Calculated properties

We ran a mean-field microkinetic model on optB88-vdW//rev-vdW-DF2 (worse than guessing on published processes) on thermal atomic layer deposition of Mo on Mo(110) using Mo((CH3)3CN)2Cl2 followed by O3 (doses: 10 Pa for 2 s then 100 Pa for 10 s, with 5 s purges) (remark: this model missed its lab check; the model has no sink for the precursor's carbon, so any that stays limits growth; saturation is unsure, as dense layers rebuild the surface; no growth of Mo, with solid MoO2 favoured; that may be false, as this functional puts deposition too far uphill) and found that its net Mo growth per cycle (100 °C) is 0.00 atoms/nm².